Simulation summary

molybdenum ditelluride (MoTe2) [P21/m, No. 11] was studied in r2SCAN+rVV10, where its unscreened plasma frequency equals 1.00 eV, its Fermi velocity vF (rms) equals 2.12 ×10⁵ m/s, its λ × ρ0 equals 115 ×10⁻¹⁶ Ω m², its ωp,min equals 0.78 eV, its ħω_p (max) equals 1.15 eV and its product of bulk resistivity and mean free path (ρ0λ) along the optimal axis equals 97.0 ×10⁻¹⁶ Ω m².
Ru2AlAs [P4/mmm] was studied in r2SCAN, where its As 4p electron count per atom (filled states) equals 3.2 and its EF-referenced center of mass of the occupied As 4p partial DOS equals -5.67 eV.